Computed values

- HfO2 [Pca21], Ti on Hf's site, charge +2, spin 1, about C1 symmetry, nucleus: Hf with 7 O at 2.10 to 2.22 Å, 3.26 Å from the atom with the most spin: PBEsol on HSE06 geometries (remark: a lower, rearranged state exists; the electron may be partly the host's own) Voronoi spin population of the atom -0.006 electrons
- zinc-blende AsGa, boron–gallium complex (BGa–GaAs), charge -1, spin 1/2, about Cs symmetry, nucleus: Ga with 1 Ga at 2.43 Å and 3 As at 2.48 to 2.50 Å, 2.43 Å from the atom with the most spin: r2SCAN on HSE06 geometries Voronoi spin population of the atom 0.003 electrons
- HfO4Si [I41/amd], nitrogen–nitrogen complex (NO–NO), charge +1, spin 1/2, about C1 symmetry, nucleus: Si with 3 O at 1.60 to 1.61 Å and 1 N at 1.78 Å, 1.78 Å from the atom with the most spin: DD-PBE0 on HSE06 geometries (remark: a lower, rearranged state exists) Voronoi spin population of the atom 0.010 electrons
- C [Fd-3m], Be on C's site next to N on C's site, charge 0, spin 1/2, about Cs symmetry, nucleus: C with 4 C at 1.49 to 1.55 Å, 1.49 Å from the atom with the most spin: r2SCAN on HSE06 geometries Voronoi spin population of the atom 0.003 electrons
- 4H-SiC [P63mc], Be on Si's site next to Sc on Si's site, 4H polytype, charge 0, spin 1/2, on the quasi-cubic site of Si and the quasi-cubic site of Si, about C1 symmetry, nucleus: Si with 3 C at 1.81 to 1.83 Å, 2.93 Å from the atom with the most spin: r2SCAN on HSE06 geometries Voronoi spin population of the atom 0.055 electrons
- ordered Hf0.5Zr0.5O2 [Pc], lanthanum–hydrogen complex (La_{Zr}–H_{i}), polar orthorhombic phase, Hf and Zr in alternate (001) planes, charge -1, spin 1/2, about C1 symmetry, nucleus: Zr with 7 O at 2.08 to 2.21 Å, 3.29 Å from the atom with the most spin: r2SCAN on HSE06 geometries (remark: this charge is never the stable one) Voronoi spin population of the atom 0.130 electrons
- alpha-quartz O2Si, zirconium–sodium complex (Zr_{Si}–Na_{i}), charge 0, spin 1/2, about C1 symmetry, nucleus: Na with 6 O at 2.14 to 2.47 Å, part of the defect, 3.16 Å from the atom with the most spin: r2SCAN on HSE06 geometries (remark: this charge is never the stable one) Voronoi spin population of the atom 0.005 electrons
- w-AlN, silicon–zirconium complex (SiAl–ZrAl), charge +1, spin 1/2, about C1 symmetry, nucleus: Zr with 5 N at 2.03 to 2.73 Å, part of the defect and with the most spin: DD-PBE0 on HSE06 geometries Voronoi spin population of the atom 0.612 electrons
- InGaZnO4 (indium gallium zinc oxide) [P2/m], substitutional rhenium on the gallium site (ReGa), Ga and Zn ordered in rows, charge +1, spin 3/2, about C1 symmetry, nucleus: Re with 5 O at 1.92 to 2.09 Å, part of the defect and with the most spin: PBEsol on HSE06 geometries Voronoi spin population of the atom 1.948 electrons
- hexagonal La2O3 [P-3m1], substitutional scandium on the lanthanum site (ScLa), charge -1, spin 1/2, about Cs symmetry, nucleus: La with 7 O at 2.36 to 2.87 Å, 3.8 Å from the atom with the most spin, mean of 2 alike: HSE06 (remark: the cell is far too small for this state) Voronoi spin population of the atom 0.061 electrons, p contribution to the site's PAW-sphere spin magnetisation 0.002 electrons, atomic d spin population ρ_d (PAW sphere) 0.025 electrons, f-orbital spin population in the atom's PAW sphere 0.008 electrons
- diamond cubic Si [Fd-3m], sulfur–nitrogen complex (S_{Si}–N_{i}), charge 0, spin 1/2, about Cs symmetry, nucleus: Si with 1 S at 2.30 Å and 3 Si at 2.34 to 2.35 Å, 3.9 Å from the atom with the most spin: HSE06 (remark: the cell is far too small for this state) Voronoi spin population of the atom 0.073 electrons, PAW-sphere s spin population of the atom 0.003 electrons, p contribution to the site's PAW-sphere spin magnetisation 0.021 electrons, atomic d spin population ρ_d (PAW sphere) 0.001 electrons
- β-Ga2O3 [C2/m], substitutional rhenium on the gallium site (ReGa), charge +3, spin 1/2, on the Ga site with 6 O at a mean 2.00 Å, about Cs symmetry, nucleus: Re with 6 O at 1.86 to 2.02 Å, part of the defect and with the most spin: HSE06 Voronoi spin population of the atom 0.746 electrons, PAW-sphere s spin population of the atom 0.009 electrons, p contribution to the site's PAW-sphere spin magnetisation 0.007 electrons, atomic d spin population ρ_d (PAW sphere) 0.778 electrons
- α-Ge, sulfur-vacancy complex (SGe–VGe), at the measured lattice, charge +1, spin 1/2, about Cs symmetry, nucleus: Ge with 4 Ge at 2.44 to 2.48 Å, 5.85 Å from the atom with the most spin, mean of 2 alike: r2SCAN on HSE06 geometries (remark: probably depends on the cell's size; sensitive to the k-mesh) Voronoi spin population of the atom 0.037 electrons
- wurtzite GaN, cadmium–zinc complex (CdGa–ZnGa), charge 0, spin 1, about C1 symmetry, nucleus: Cd with 4 N at 2.12 to 2.23 Å, part of the defect, 2.17 Å from the atom with the most spin: r2SCAN on HSE06 geometries Voronoi spin population of the atom 0.063 electrons
- rutile SnO2 [P42/mnm], Nb on Sn's site next to Zn on Sn's site, charge +1, spin 1, about C1 symmetry, nucleus: Sn with 6 O at 2.03 to 2.08 Å, 4.7 Å from the atom with the most spin: PBEsol on HSE06 geometries (remark: not a gapped ground state in this method) Voronoi spin population of the atom -0.001 electrons
- monoclinic ZrO2 [P21/c], Nb on Zr's site, charge -1, spin 1, about C1 symmetry, nucleus: Nb with 7 O at 2.11 to 2.28 Å, part of the defect and with the most spin: DD-PBE0 on HSE06 geometries Voronoi spin population of the atom 1.447 electrons